First-principles data

β′-molybdenum trioxide, neutral molybdenum vacancy (V(Mo)) (site 1 of 2), Mo-rich case, periodic cell with 32 atoms
functional: r2SCAN meta-GGA
remark: doubtful: it includes the strain energy of another functional's geometry
defect formation enthalpy ΔH_f: 11.5 eV